Computed values

HSE06 with spin-orbit coupling gives Al2InAs3 in Cmc21, #36 a HSE06+SOC band gap of 1.97 eV, a HSE06 valence-band split-off gap Δso of 0.348 eV, a VB-edge spin splitting Δv from HSE06 of 0.000 meV, a VBM k-linear spin-splitting strength (HSE06+SOC) of 0.00 eV Å, a HSE06 Rashba fraction of the VBM spin texture of 0.00 % and a spin splitting at the bottom of the conduction band with the HSE06 hybrid functional of 0.000 meV.

HSE06 with spin-orbit coupling predicts that Mg4As2O in I4/mmm, #139 has a HSE06+SOC band gap of 1.82 eV, a VB-edge spin splitting Δv from HSE06 of 0.000 meV, a VBM k-linear spin-splitting strength (HSE06+SOC) of 0.00 eV Å, a HSE06 Rashba fraction of the VBM spin texture of 0.00 %, a spin splitting at the bottom of the conduction band with the HSE06 hybrid functional of 0.000 meV and a HSE06 linear spin-splitting constant α_CBM of 0.00 eV Å.

HSE06 with spin-orbit coupling gives Al2Bi2Sr3O3 in R32, #155 a HSE06+SOC band gap of 1.44 eV, a VB-edge spin splitting Δv from HSE06 of 16 meV, a VBM k-linear spin-splitting strength (HSE06+SOC) of 0.22 eV Å, a HSE06 Rashba fraction of the VBM spin texture of 0.00 %, a uniaxial share of the spin texture around the valence band maximum, calculated with HSE06 of 100 % and a HSE06 overall share of valence-band-edge spins along a single axis of 100 %.